rSCAN run on AlBN2 [R3m], (11-20)-oriented surface, 8.5-Å-thick slab finished: ionization energy = 5.28 eV
PBEsol run on Mg4S2SeTe [P3m1], (11-20)-oriented surface, 4.2-Å-thick slab finished: ionization energy = 6.22 eV